Simulation summary

compound & symmetry & system & method & result \\
\hline
alpha-Zr2N2S & - & -0.8% uniaxial strain along [0001] & r²SCAN & E(ε) − E(0) 0.703 meV atom⁻¹; stress along the uniaxial loading direction (positive for tension) -1.754 GPa \\
AcSCl & F-43m & +0.5% biaxial strain in the (111) plane & PET-OMat-S (machine-learned potential) & E(ε) − E(0) 0.301 meV atom⁻¹; average in-plane stress (tensile positive) 0.329 GPa \\
Sn3Ba2O8 & C2/m & -1.5% biaxial strain in the (001) plane & GGA-PBEsol & E(ε) − E(0) 2.915 meV atom⁻¹; average in-plane stress (tensile positive) -1.950 GPa \\
ordered Sn0.25Si0.75 & P3m1 & -1% uniaxial strain along [0001] & GGA-PBEsol & E(ε) − E(0) 1.201 meV atom⁻¹; stress along the uniaxial loading direction (positive for tension) -1.627 GPa \\
ordered In0.5Al0.5Sb & P-4m2 & +1.6% biaxial strain in the (001) plane & GGA-PBEsol & E(ε) − E(0) 3.381 meV atom⁻¹; average in-plane stress (tensile positive) 1.048 GPa \\
NaYAs2O7 & C2 & -2% uniaxial strain along [100] & GGA-PBEsol & E(ε) − E(0) 1.506 meV atom⁻¹; stress along the uniaxial loading direction (positive for tension) -1.679 GPa \\
NiCaBa & P21/m & +1% uniaxial strain along [100] & r²SCAN & E(ε) − E(0) 0.111 meV atom⁻¹; stress along the uniaxial loading direction (positive for tension) 0.089 GPa \\
ScGaAl2N4 & P-42m & -1.5% uniaxial strain along [001] & MACE-MPA-0 (machine-learned potential) & E(ε) − E(0) 1.265 meV atom⁻¹; stress along the uniaxial loading direction (positive for tension) -2.229 GPa \\
wurtzite ZnTe & P63mc & -0.75% uniaxial strain along [11-20] & Stillinger-Weber (force field) & E(ε) − E(0) 0.271 meV atom⁻¹; stress along the uniaxial loading direction (positive for tension) -0.408 GPa \\
γ-magnesium orthogermanate & - & +1.5% uniaxial strain along [001] & GGA-PBEsol & E(ε) − E(0) 1.320 meV atom⁻¹; stress along the uniaxial loading direction (positive for tension) 3.154 GPa \\
Ga7InSe6S2 & P3m1 & +1% uniaxial strain along [11-20] & r2SCAN+D3(BJ)-ATM & E(ε) − E(0) 0.689 meV atom⁻¹; stress along the uniaxial loading direction (positive for tension) 0.882 GPa \\
monoclinic gallia & - & +1% biaxial strain in the (001) plane & DFT-LDA & E(ε) − E(0) 2.195 meV atom⁻¹; average in-plane stress (tensile positive) 3.376 GPa \\
alpha-PbO2-type germanium oxide & - & +3.6% shear strain between [001] and [010] & GGA-PBEsol & E(ε) − E(0) 4.634 meV atom⁻¹; shear stress 4.460 GPa \\
Ge3N4 & P31c & +2.4% biaxial strain in the (11-20) plane & PET-OMat-S (machine-learned potential) & E(ε) − E(0) 14.55 meV atom⁻¹; average in-plane stress (tensile positive) 7.486 GPa \\
NaLuO2 & P63/mmc & -1% uniaxial strain along [1-100] & r2SCAN+rVV10 & E(ε) − E(0) 0.977 meV atom⁻¹; stress along the uniaxial loading direction (positive for tension) -2.398 GPa \\
Hg2Cd4S4TeSe & P1 & +4.5% biaxial strain in the (001) plane & MACE-MPA-0 (machine-learned potential) & E(ε) − E(0) 24.50 meV atom⁻¹; average in-plane stress (tensile positive) 2.994 GPa \\